A Si vacancy in Ge7Si9 (space group Pm, No. 6) (position 1a, x/a = 0.13, y/b = 0, z/c = 0.12) was studied in HSE06 (remark: further charges may be stable), where its (-1/-2) level relative to the valence band maximum equals 0.78 eV and its (-1/-2) level's depth below the conduction band minimum equals 0.21 eV.
Within r²SCAN, the C–O complex (C(N)–O(i)) in beta-silicon nitride is found to have a (+2/+1) level relative to the valence band maximum of -0.07 eV, a (+1/0) level relative to the valence band maximum of 0.58 eV and a (0/-1) level relative to the valence band maximum of 0.84 eV.
Cl on O's site in SrZr6O2F22 (space group P63mc) (site 2b at 1/3 2/3 0.35) was studied in DD-RSH-CAM (remark: The perfect crystal gains by a distortion that a defect or a carrier set off in another calculation, so it is probably unstable at 0 K, and these numbers are for the undistorted form), where its (+1/0) level relative to the valence band maximum equals 7.80 eV, its (+1/0) level's depth below the conduction band minimum equals 1.45 eV, its (0/-1) level relative to the valence band maximum equals 8.30 eV and its (0/-1) level's depth below the conduction band minimum equals 0.95 eV.
Fe incorporated on the In sublattice in BiInSe3 (space group R3m, No. 160) was studied in r2SCAN+rVV10 with HSE06 band edges, where its (0/-1) level relative to the valence band maximum equals 0.64 eV and its (0/-1) level's depth below the conduction band minimum equals 0.58 eV.
Within DD-RSH-CAM, interstitial Zr in cubic barium zirconate (space group Pm-3m, No. 221) (remark: further charges may be stable) is found to have a (-1/-2) level relative to the valence band maximum of 5.57 eV and a (-1/-2) level's depth below the conduction band minimum of 0.25 eV.
Within DD-RSH-CAM, interstitial Ge in K2NiF4-type Ca2GeO4 (space group I4/mmm) is found to have a (-1/-2) level relative to the valence band maximum of 5.10 eV and a (-1/-2) level's depth below the conduction band minimum of 1.54 eV.
Li incorporated on the Mg sublattice in MgZnTe2 (space group P-4m2, No. 115) was studied in r2SCAN+rVV10 with HSE06 band edges (remark: further charges may be stable), where its (0/-1) level relative to the valence band maximum equals 0.38 eV and its (0/-1) level's depth below the conduction band minimum equals 2.17 eV.
Within r²SCAN, Si vacancy in zinc-blende SiGe (space group F-43m) (an ordered alloy) (remark: at or just beyond a band edge in HSE06) is found to have a (+2/+1) level relative to the valence band maximum of -0.26 eV.
Mg incorporated on the Li sublattice in Li5La5Si4N12 (space group P-4b2, No. 117) (Wyckoff site 2c, atomic coordinates 0, 0.5, 0) was studied in r2SCAN with HSE06 band edges (remark: further charges may be stable), where its (+1/0) level relative to the valence band maximum equals 3.48 eV and its (+1/0) level's depth below the conduction band minimum equals 0.06 eV.
Within HSE06, a Rb vacancy in RbBiCr4O14 (space group P21/c, No. 14) (remark: further charges may be stable) is found to have a (+1/-1) level relative to the valence band maximum of 0.94 eV and a (+1/-1) level's depth below the conduction band minimum of 2.49 eV.
Within HSE06, the Y–H complex (Y(Ti)–H(i)) in anatase (titanium dioxide) is found to have a (+1/0) level relative to the valence band maximum of 0.86 eV and a (+1/0) level's depth below the conduction band minimum of 2.79 eV.
Within r2SCAN+rVV10 with HSE06 band edges, a H vacancy in C10H14N8O4S2 (space group P21/c, No. 14) (site multiplicity 4, Wyckoff letter e, coordinates 0.43 0.11 0.42) is found to have a (+1/0) level relative to the valence band maximum of 0.59 eV, a (+1/0) level's depth below the conduction band minimum of 4.40 eV, a (0/-1) level relative to the valence band maximum of 2.73 eV and a (0/-1) level's depth below the conduction band minimum of 2.26 eV.
The C–Ge complex (C(O)–Ge(Zr)) in monoclinic zirconia (space group P21/c, No. 14) was studied in PBE0 (remark: the host may rearrange around C_O–Ge_Zr(+6); C_O–Ge_Zr(+6) may not be converged), where its (+6/+4) level relative to the valence band maximum equals 2.15 eV.
Se incorporated on the As sublattice in Rb2Mg5As4 (space group Cmcm, No. 63) (8f lattice site located at 0, 0.27, 0.1) was studied in r2SCAN+rVV10 with HSE06 band edges, where its (+1/0) level relative to the valence band maximum equals 2.09 eV and its (+1/0) level's depth below the conduction band minimum equals 0.02 eV.
Sb incorporated on the Te sublattice in Ba2SrTeO6 (space group R-3, No. 148) was studied in HSE06 (remark: further charges may be stable), where its (+1/-1) level relative to the valence band maximum equals 0.97 eV and its (+1/-1) level's depth below the conduction band minimum equals 4.31 eV.
Interstitial P in SrCa2P2 (space group P-3m1, No. 164) was studied in HSE06 (remark: further charges may be stable), where its (-1/-3) level relative to the valence band maximum equals 2.06 eV and its (-1/-3) level's depth below the conduction band minimum equals 0.26 eV.
Within r2SCAN+rVV10 with HSE06 band edges, F incorporated on the Te sublattice in Mg2TeSe (space group Cm, No. 8) (position 2a, x/a = 0.43, y/b = 0, z/c = 0.8) is found to have a (+1/0) level relative to the valence band maximum of 2.29 eV, a (+1/0) level's depth below the conduction band minimum of 0.72 eV, a (0/-1) level relative to the valence band maximum of 2.52 eV and a (0/-1) level's depth below the conduction band minimum of 0.49 eV.
Within DD-RSH-CAM, an O vacancy in klebelsbergite (Sb4O4(SO4)(OH)2) (position 4a, x/a = 0.12, y/b = 0.49, z/c = 0.59) (remark: further charges may be stable) is found to have a (+2/0) level relative to the valence band maximum of 3.00 eV, a (+2/0) level's depth below the conduction band minimum of 2.87 eV, a (0/-2) level relative to the valence band maximum of 3.72 eV and a (0/-2) level's depth below the conduction band minimum of 2.15 eV.
Within HSE06, an As-on-Si antisite defect in chalcopyrite magnesium silicon arsenide is found to have a (+1/0) level relative to the valence band maximum of 1.33 eV, a (+1/0) level's depth below the conduction band minimum of 0.48 eV, a (0/-1) level relative to the valence band maximum of 1.65 eV and a (0/-1) level's depth below the conduction band minimum of 0.15 eV.
Mn incorporated on the Si sublattice in BaSi6ON8 (space group Imm2, No. 44) (site multiplicity 8, Wyckoff letter e, coordinates 0.2 0.34 0.97) was studied in HSE06, where its (+1/0) level relative to the valence band maximum equals 1.14 eV, its (+1/0) level's depth below the conduction band minimum equals 4.48 eV, its (0/-1) level relative to the valence band maximum equals 1.96 eV, its (0/-1) level's depth below the conduction band minimum equals 3.66 eV, its (-1/-2) level relative to the valence band maximum equals 2.76 eV and its (-1/-2) level's depth below the conduction band minimum equals 2.87 eV.
Interstitial Y in YF3 (yttrium fluoride) (space group P-3c1, No. 165) was studied in HSE06, where its (+3/+2) level relative to the valence band maximum equals 7.11 eV, its (+3/+2) level's depth below the conduction band minimum equals 2.91 eV, its (+2/+1) level relative to the valence band maximum equals 7.48 eV, its (+2/+1) level's depth below the conduction band minimum equals 2.53 eV, its (+1/0) level relative to the valence band maximum equals 8.45 eV and its (+1/0) level's depth below the conduction band minimum equals 1.57 eV.
Within r2SCAN with HSE06 band edges, N incorporated on the Se sublattice in CuGa2AsSe2 (space group I-4m2, No. 119) is found to have a (0/-1) level relative to the valence band maximum of 0.05 eV and a (0/-1) level's depth below the conduction band minimum of 0.83 eV.
Si incorporated on the N sublattice in cubic hafnium(IV) nitride was studied in r2SCAN with HSE06 band edges, where its (+3/+1) level relative to the valence band maximum equals 1.00 eV, its (+3/+1) level's depth below the conduction band minimum equals 0.94 eV, its (+1/-1) level relative to the valence band maximum equals 1.37 eV and its (+1/-1) level's depth below the conduction band minimum equals 0.58 eV.
Within HSE06, the Lu–Li complex (Lu(Hf)–Li(i)) in monoclinic hafnium oxide (space group P21/c, No. 14) (remark: some electrons of Lu_Hf–Li_i(-1) may be the host's own) is found to have a (0/-1) level relative to the valence band maximum of 5.57 eV and a (0/-1) level's depth below the conduction band minimum of 0.12 eV.